Calculated properties

monoclinic SnSe (C2/m, #12) by HSE06 -> calculated energy gap 0.84 eV [expt.: SnSe (Pnma): band gap 0.9 eV (indirect)]
CeCl2F6 (C2) by r2SCAN+rVV10 -> calculated energy gap 1.15 eV
LiO2 (C2/m) by HSE06 -> calculated energy gap 2.08 eV
cubic RbIrPbH6 (F-43m, #216), start: HSE06 by GW (G0W0@HSE06) -> calculated energy gap 3.77 eV